{"formula": "Ni6BSn2", "sg": "Fm-3m, no. 225", "xc": "DFT (PBEsol)", "B0 [GPa]": 189}
{"formula": "ScPtAg intermetallic", "sg": "P4/nmm, no. 129", "xc": "TM", "remark": "doubtful: it includes the strain energy of another functional's geometry", "formation enthalpy [eV per atom]": -0.63}
{"formula": "LaPdAgSn2 intermetallic", "sg": "P4/nmm, no. 129", "xc": "DFT (r2SCAN)", "unit cell dimension a [Å]": 4.599, "c-axis lattice parameter [Å]": 11.13, "density [g/cm^3]": 8.329, "nearest-neighbor distance averaged over all atoms [Å]": 2.831, "minimum atomic pair distance r_min [Å]": 2.607}
{"formula": "hafnium cobalt germanide HfCoGe2", "sg": "P4/nmm, no. 129", "case": "Ti dopant on a Hf site, 1 in 8", "xc": "r2SCAN+SOC", "substitution energy E_sub [eV]": 0.40}
{"formula": "cesium rubidium fluoride CsRbF4", "sg": "Cmmm, no. 65", "xc": "HISS+SOC", "DOS near EF (about ±0.4 eV) [states/eV per atom]": 0.556, "enthalpy of mixing ΔH_mix from the I4/mmm end members CsF2 and RbF2 [meV per atom]": 6.088}
{"formula": "Fe5Pt3 intermetallic", "sg": "Cmmm, no. 65", "case": "Cu dopant on a Pt site (next to 8 Fe and 4 Pt), 1 in 12", "xc": "DFT (PBEsol)", "DOS near EF (about ±0.4 eV) [states/eV per atom]": 0.983, "near-EF spin polarization [%]": -32.64, "M_tot per cell [Bohr magnetons]": 57.89, "maximum local spin moment [Bohr magnetons]": 2.765}
{"formula": "lanthanum indium tin germanide La4InSnGe4", "sg": "P4/m, no. 83", "xc": "BEEF-vdW", "volume [A^3/atom]": 27.0}
{"formula": "potassium lithium antimonide K5LiSb2", "sg": "R-3m, no. 166", "xc": "WC", "formation enthalpy [eV per atom]": -0.51}
{"formula": "Sc8PTe3S3", "sg": "R-3m, no. 166", "xc": "DFT (r2SCAN)", "unit cell dimension a [Å]": 7.656, "c-axis lattice parameter [Å]": 19.66}
{"formula": "BaRh2Zn intermetallic", "sg": "R-3m, no. 166", "case": "(11-20) slab, 6.6 Å film", "xc": "DFT (PBEsol)", "DOS near EF (about ±0.2 eV) [states/eV per atom]": 1.021}
{"formula": "cobalt nickel palladium silicide Co2NiPd2Si10", "sg": "Immm, no. 71", "xc": "PET-OMat-S (machine-learned potential)", "formation enthalpy [eV per atom]": -0.34}
{"formula": "copper germanide CuGe", "sg": "P6_3/mmc, no. 194", "xc": "DFT (PBEsol)", "DOS near EF (about ±0.2 eV) [states/eV per atom]": 0.340, "average electron speed at the Fermi level [10⁵ m/s]": 10.81}
{"formula": "Mg3Au12In intermetallic", "sg": "P4/mmm, no. 123", "case": "neutral Mg-site vacancy (site 2 of 2), 32-atom cell, from the pure elements", "xc": "r2SCAN-L", "remark": "doubtful: it includes the strain energy of another functional's geometry", "defect formation energy [eV]": 1.44}
{"formula": "ZrCu2Sn intermetallic", "sg": "P6_3/mmc, no. 194", "case": "neutral Cu-on-Sn antisite, 32-atom cell, from the pure elements", "xc": "r2SCAN+SOC", "remark": "doubtful: it includes the strain energy of another functional's geometry", "defect formation energy [eV]": 0.44}
{"formula": "In3AlAs2Sb2", "sg": "P1, no. 1", "case": "neutral In-site vacancy (site 1 of 3), 32-atom cell", "xc": "r2SCAN+D4", "remark": "doubtful", "M_tot per cell [Bohr magnetons]": 0.485, "maximum local spin moment [Bohr magnetons]": 0.099}
{"formula": "Rb2MoO2S2", "sg": "C2/c", "case": "V substituting for Mo, 1 in 4", "xc": "TASK", "calculated largest energy gap near the Fermi level [eV]": 2.100, "calculated E_LUMO − E_HOMO [eV]": 0.877}